CaSnSiO5(110) surface [C2/c] (top layer O, then CaSiO, from the bulk band edges) was studied in r²SCAN, where its ionization potential equals 7.69 eV.
The (10-2) surface of Hf3TiO8 [P-1] (ending in 5 O over Hf2O, from the bulk band edges) was studied in r²SCAN, where its ionization potential equals 6.48 eV.
Ba2La2Se5(100) surface [Cmce] (top layer Ba, then 2 Se, from the bulk band edges) was studied in r²SCAN+rVV10, where its ionization potential equals 2.93 eV.
Within r²SCAN+rVV10, the (110) surface of CdZnSn2As4 [I-4] (ending in As over CdSn, from the bulk band edges) is found to have an ionization potential of 5.03 eV.
The (100) facet of zinc aluminum telluride (ZnAl2Te4) [I-4] (top layer 2 Te, then ZnAl2, from the bulk band edges) was studied in r²SCAN+rVV10, where its ionization potential equals 6.11 eV.
Within r²SCAN, the (001) surface of Ge5Si11 [P1] (ending in Si over Ge, Si and Ge, from the bulk band edges) is found to have an ionization potential of 4.85 eV.
Within HSE06, the (01-1) facet of švenekite (calcium dihydrogen arsenate) (top layer H (out of HO), then O (out of HO), O, half a plane of H, As, H (out of HO), O, O (out of HO) and O, from the bulk band edges) is found to have an ionization potential of 8.38 eV.
As measured, AlAs (F-43m) has an ionisation energy of 6 eV. Within r²SCAN, the (100) surface of zinc-blende AlAs [F-43m] (ending in half a plane of Al over As, from the bulk band edges) is found to have an ionization potential of 5.52 eV.
Within r²SCAN+rVV10, GaAl3Sb4(100) surface [P-43m] (top layer half a plane of GaAl, then 2 Sb, from the bulk band edges) is found to have an ionization potential of 4.83 eV.
triclinic cobalt metavanadate(010) surface (top layer 3 O, then V, from the bulk band edges) was studied in r²SCAN+U, where its ionization potential equals 7.49 eV.
Within r²SCAN+rVV10, C3H12NNaO8P2(010) surface [P-1] (top layer O, then H, from the bulk band edges) is found to have an ionization potential of 7.08 eV.
The (010) surface of C3H5LiO4 [P21/c] (ending in H over O, from the bulk band edges) was studied in r²SCAN+rVV10, where its ionization potential equals 6.61 eV.
Gd11Y5O24(110) surface [C2] (top layer GdO2, then O, 2 Y, O, GdO2 and GdO3, from the bulk band edges) was studied in r²SCAN, where its ionization potential equals 5.08 eV.
NaMo6Cl13(001) surface [P-1] (top layer Cl, then Cl and Cl, from the bulk band edges) was studied in HSE06, where its ionization potential equals 7.12 eV.
The (100) surface of Ba5Fe4S11 [Pmn21] (ending in S over Ba and BaS, from the bulk band edges) was studied in r²SCAN+rVV10, where its ionization potential equals 4.63 eV.
luzonite-type In3GaAs4(100) surface [P-43m] (top layer half a plane of In, then 2 As, from the bulk band edges) was studied in HSE06, where its ionization potential equals 4.80 eV.
Ba2H3I(10-11) surface [P-3m1] (top layer half a plane of H, then H and Ba2I, from the bulk band edges) was studied in r²SCAN, where its ionization potential equals 4.26 eV.
The (001) surface of CaWO4 [P2/c] (ending in O over O, from the bulk band edges) was studied in r²SCAN, where its ionization potential equals 7.75 eV.
The (010) surface of C10H13O11Pr [P-1] (ending in 2 H (out of H3O) over HO (out of H3O) and CH3, from the bulk band edges) was studied in r²SCAN+rVV10 (remark: 4f levels left out), where its ionization potential equals 6.11 eV.
Within HSE06, Gd3Y13O24(110) surface [C2] (top layer O, then GdO, from the bulk band edges) is found to have an ionization potential of 5.87 eV.
Within r²SCAN, the (110) facet of magnesium gallate (MgGa2O4) [P4_122] (top layer half a plane of Ga, then MgGaO4 and Ga, from the bulk band edges) is found to have an ionization potential of 6.81 eV.
Bi2Cu2O2TeS(102) surface [P4mm] (top layer O, then Cu and Te, from the bulk band edges) was studied in r²SCAN, where its ionization potential equals 4.42 eV.
The (110) surface of CuZn2GaTe4 [I-42m] (ending in Zn2Te2 over CuGaTe2, from the bulk band edges) was studied in r²SCAN+rVV10, where its ionization potential equals 5.02 eV.
Within r²SCAN+rVV10, the (20-3) facet of bismuth diselenide (BiSe2) [C2/m] (top layer Se, then Se and Se, from the bulk band edges) is found to have an ionization potential of 5.85 eV.